crystal & symmetry & functional & remark & E_mix (ref. TiB2 and ZrB2, both P6/mmm) [meV/atom] \\
\hline
ZrTi2B6 & R-3m & DFT-r2SCAN & doubtful: it includes the strain energy of another functional's geometry & 45.41 \\